First-principles data

| Crystal | Case | Method | Atomic-sphere magnetic moment of the F at t = 6.8 fs [μB] | Atomic-sphere magnetic moment of the F at t = 14.87 fs [μB] | Atomic-sphere magnetic moment of the F at t = 23.87 fs [μB] | Atomic-sphere magnetic moment of the F at t = 34.37 fs [μB] | Atomic-sphere magnetic moment of the F at t = 49.37 fs [μB] | Atomic-sphere magnetic moment of the F at t = 64.37 fs [μB] |
|---|---|---|---|---|---|---|---|---|
| OH/H-terminated Si(100)-(2×1) (one of each per dimer, all OH on the same side of the row) after replacement of 0.8 OH per nm² by F | recoil ejection of F from the surface, PKA: F with 1 F–Si bond to the surface, depth from topmost atom: 0.59 Å, E_PKA = 6.737 eV, direction: outward normal, cell: 1.18 nm², temperature: 0 K, one trajectory | r2SCAN molecular dynamics | 0.00 | 0.00 | 0.00 | 0.40 | 0.48 | 0.51 |